Simulation summary

| Compound | Symmetry | System | Theory | Result |
|---|---|---|---|---|
| TiTa2NbO8 | Immm, No. 71 | P = 6 GPa | r²SCAN | cell length a 5.865 Å; b 6.752 Å; unit-cell edge length c 6.818 Å; ρ_calc 7.757 g/cm^3; average nearest-neighbor distance 1.988 Å; shortest center-to-vertex distance in the O coordination polyhedron 1.981 Å |
| Ga4PN3 | P-43m | - | GGA-PBEsol | cell length a 4.742 Å; ρ_calc 5.480 g/cm^3; average nearest-neighbor distance 2.031 Å; shortest center-to-vertex distance in the Ga coordination polyhedron 2.005 Å; longest center-to-vertex distance in the Ga coordination polyhedron 2.214 Å |